crystal & case & theory & remark & ionic polarization calculated from formal charges [μC cm⁻²] \\
\hline
rutile TiO$_2$ supercell (16 formula units) with 1 Mg and 1 W substituting for Ti atoms & lowest-energy supercell configuration found, free of stress, orthorhombic Fmm2, axes of the undistorted rutile cell, a ≤ b & PBEsol & not checked against measurements; functionals disagree on how polar it is; the cell is polar, so this may be a frozen ferroelectric's response; undoped rutile TiO2 comes out much too soft; includes local shifts around the defects & 3.1 \\
perovskite SrZrO$_3$ supercell of 8 formula units with 1 O replaced by N and another 1 by F & lowest-energy configuration found, zero stress, space group P1, pseudocubic axes with a ≤ b ≤ c & r2SCAN+rVV10 & not checked against measurements; the cell is polar, so this may be a frozen ferroelectric's response; includes local shifts around the defects & 1.5 \\
perovskite SrTiO3 with 4 Ba for Sr in 8 formula units & one quasi-random cell, (111) film at -2% biaxial strain, space group Cc, pseudocubic axes a ≤ b ≤ c & PBEsol & not checked against measurements; functionals disagree on whether it's polar; for one orientation of the dopants; the cell is polar, so this may be a frozen ferroelectric's response; omits the quantum motion that keeps real SrTiO3 non-polar; includes local shifts around the defects & 14.3 \\
perovskite BaTiO$_3$/CaTiO$_3$ (110) superlattice & 1 and 1 cation planes in turn, stress-free, space group Amm2, pseudocubic axes a ≤ b & LDA & not checked against measurements; functionals give different forms of the perovskite cell; the cell is polar, so this may be a frozen ferroelectric's response & 46.9 \\
(Na, Ta) co-substituted perovskite BaTiO$_3$ (4 Na on Ba sites and 4 Ta on Ti sites per 8 formula units) & unstressed Cc phase, one quasi-random configuration, a ≤ b ≤ c in the pseudocubic frame & PBEsol & not checked against measurements; the cell is polar, so this may be a frozen ferroelectric's response; includes local shifts around the defects & 12.8 \\
(Na, Nb) co-substituted perovskite BaTiO$_3$ (2 Na on Ba sites and 2 Nb on Ti sites per 8 formula units) & unstressed Cm phase, single quasi-random configuration, pseudocubic frame with a ≤ b ≤ c & PBEsol & not checked against measurements; the cell is polar, so this may be a frozen ferroelectric's response; includes local shifts around the defects & 21.3 \\
BaTiO$_3$ (perovskite, 8 f.u.) with Zn-for-Ti substitution (×1) and O vacancy (×1) & most favorable arrangement found, cell and ions relaxed, space group Cm (No. 8), referred to pseudo-cubic axes a ≤ b ≤ c & PBEsol & not checked against measurements; the cell is polar, so this may be a frozen ferroelectric's response; includes local shifts around the defects & 12.7 \\
perovskite CaTiO3 with 1 W for Ti and 1 Ca vacancy in 8 formula units & lowest arrangement found, stress-free, space group P1, pseudocubic axes a ≤ b ≤ c & LDA & not checked against measurements; the perovskite cell's tilts and polarity may come from its cation order; the cell is polar, so this may be a frozen ferroelectric's response; includes local shifts around the defects & 9.0 \\
perovskite BaZrO$_3$ supercell of 8 formula units with 1 Ba replaced by Bi and another 1 by Na & lowest-energy configuration found, zero stress, space group Pm, pseudocubic axes with a ≤ b ≤ c & PBEsol & not checked against measurements; the cell is polar, so this may be a frozen ferroelectric's response; includes local shifts around the defects & 15.6 \\
perovskite CaTiO3 with 1 Zn for Ti and 2 La for Ca in 8 formula units & lowest arrangement found, stress-free, space group P1, pseudocubic axes a ≤ b ≤ c & PBEsol & not checked against measurements; the perovskite cell's tilts and polarity may come from its cation order; the cell is polar, so this may be a frozen ferroelectric's response; includes local shifts around the defects & 9.7 \\
anatase cell of 16 TiO$_2$ units with 2 La and 1 W occupying Ti positions & lowest-energy config. found, stress σ = 0, s.g. P1, ideal anatase axes a ≤ b & LDA & not checked against measurements; the cell is polar, so this may be a frozen ferroelectric's response; includes local shifts around the defects & 4.0 \\